Nb on Mo's site beside C on S's site in free-standing monolayer 2H-MoS2 by HSE06 hybrid DFT (remark: such sites, shapes and spins missed their lab check) -> Nb–C bond length to the nearest neighbor (q = 0) 2.11 Å, net atomic charge of Nb from Bader analysis, charge state 0 1.77 e, C–Mo bond length to the nearest neighbor (q = 0) 1.98 Å, net atomic charge of C from Bader analysis, charge state 0 -0.91 e, N_↑ − N_↓ (q = -1) 0.0 μB, Nb–C bond length to the nearest neighbor (q = -1) 2.06 Å